Calculated properties

We ran HSE06 hybrid DFT on Rb2AuGaF6 (#139) and found that its magnetization M is 0.00 μ_B/atom.

We ran r2SCAN meta-GGA on AcAu2Si2 (#139) and found that its magnetization M is 0.00 μ_B/atom.

When HoCuPH (P4/nmm) is calculated with r2SCAN meta-GGA (remark: 4f moments left out), the magnetization M is 0.00 μ_B/atom.

When AuPH2 (#76) is calculated with r2SCAN+rVV10, the magnetization M is 0.00 μ_B/atom.

We ran r2SCAN+rVV10 on Ba4H4ICl3 (#99) and found that its magnetization M is 0.00 μ_B/atom.

When CaBePH (P3m1) is calculated with HSE06 hybrid DFT, the magnetization M is 0.00 μ_B/atom.

When NaCaTaSe2S2 (Pnma) is calculated with r2SCAN+rVV10, the magnetization M is 0.00 μ_B/atom.

When Na2TiO3 (#70) is calculated with r2SCAN+rVV10, the magnetization M is 0.00 μ_B/atom.

When Ba3P6O6N8 (#147) is calculated with HSE06 hybrid DFT, the magnetization M is 0.00 μ_B/atom.

We ran r2SCAN meta-GGA on Mo2Al (#139) and found that its magnetization M is 0.00 μ_B/atom.

We ran r2SCAN meta-GGA on LaZn2As2 (#164) and found that its magnetization M is 0.00 μ_B/atom.

We ran r2SCAN meta-GGA on YPt (#63) and found that its magnetization M is 0.00 μ_B/atom.

We ran r2SCAN meta-GGA on LaRhP (#194) and found that its magnetization M is 0.00 μ_B/atom.

When Ba6Pb2Bi (#107) is calculated with r2SCAN meta-GGA, the magnetization M is 0.11 μ_B/atom.

When Sm2O2S (P-3m1) is calculated with r2SCAN meta-GGA (remark: 4f moments left out), the magnetization M is 0.00 μ_B/atom.

When LiSc2Ru (Fm-3m) is calculated with r2SCAN meta-GGA, the magnetization M is 0.00 μ_B/atom.